DFT results

HSE06 predicts that calcium- and hafnium-codoped wurtzite Al₀.₆₇Sc₀.₃₃N, with 4.17% and 4.17% of cation sites occupied, respectively (zero stress, one Al₂₈Sc₁₆Hf₂Ca₂N₄₈ special quasirandom structure (SQS), single-domain) (remark: not checked against measurements) has a C11 of 288 GPa, a C12 of 146 GPa, a C13 of 133 GPa, a C33 of 190 GPa and a C44 of 98 GPa. rev-vdW-DF2//r²SCAN+rVV10 gives the reaction O-H* + SiH(NMe2)3 → O-SiH(NMe2)2* + HNMe2 (first ligand exchange) on hydroxylated monoclinic HfO2(001), with 7.6 bridging OH per nm² (1.06 nm² cell) (remark: r2SCAN+rVV10 missed its lab check on barriers) an activation energy from the adsorbed state of 0.23 eV, a transition-state energy relative to the separated reactants of -0.75 eV and a reverse barrier height measured from the adsorbed product state of 0.15 eV. r2SCAN predicts that cubic ZnS (F-43m) with Br at 1.56% of the S positions and a dopant density of 4.0 × 10²⁰ /cm³ (periodic charge-neutral doping, pristine r2SCAN lattice constants) (remark: the same calculation in HSE06 missed its lab check) has a spin–orbit coupling (SOC) correction to the optical mass for rigid-band filling of the pure host to the same electron density of 0.0 %. BEEF-vdW on rev-vdW-DF2 geometries gives an ordered monolayer of the thiol C11H22S (R-SH → RS* + ½ H2, R = undec-10-enyl) on pristine Al(111) (Γ = 3.63 molecules nm⁻², 1/cell) (remark: not checked against measurements; a thicker slab binds a little more weakly) an energy change per molecule on reaction of the gas with the uncoated surface (negative if energy is released) of -1.75 eV. harmonic transition-state theory on rev-vdW-DF2 gives adsorbed CH₃CCHNCH₃ → adsorbed CH₃NCHCCH₂ + adsorbed H on θ-CuAl₂(101) with Al/Cu termination (remark: this method missed its lab check on barriers) a log10 of the reverse reaction rate per site in s⁻¹ at unit coverages and 300 °C of 3.0. r²SCAN+rVV10 gives Ce:HfO₂ in the non-polar Pbcn phase, 12.5% Ce on cation sites (in-plane lattice fixed to the polar phase's (111) plane at +2% biaxial strain, most stable orientation of this phase, one Hf₂₈Ce₄O₆₄ special quasirandom structure) a mean q_B(Ce) of 2.43 e, a mean q_B(Hf) of 2.74 e and a mean q_B(O) of -1.35 e. r²SCAN+rVV10 predicts that α-quartz SiO2(10-10) with 7.6 vicinal silanols per nm², after adsorbing 4.6 HF per nm² (periodic surface cell, 1.31 nm² in area) has an avg. Bader partial charge, added H on 1 O of 0.64 e and a mean H-O bond distance for added H coordinated to 1 O of 0.997 Å. harmonic transition-state theory on optB88-vdW//rev-vdW-DF2 gives Si₂H₆* → SiH₃SiH₂* + H* on Si-terminated IrSi(011) (b < a < c) with 7.6 Si nm⁻² preadsorbed (slab area 1.57 × 10⁻¹⁴ cm² per cell) (remark: the same calculation in rev-vdW-DF2 missed its lab check on clean surfaces' barriers) a log10 of the forward rate coefficient in s⁻¹ at 200 °C of 9.9, a log10 of the forward rate coefficient in s⁻¹ at 300 °C of 10.2, a log10 of the forward rate coefficient in s⁻¹ at 400 °C of 10.4, a log10 of the reverse reaction rate per site in s⁻¹ at unit coverages and 300 °C of 2.2 and a log10 of the reactive sticking probability at 300 °C of -1.0.